Calculated properties

We ran DFT (PBEsol) on Cu4PdNiSn2 (Pmm2) and found that its energy of formation is -0.2 eV/atom.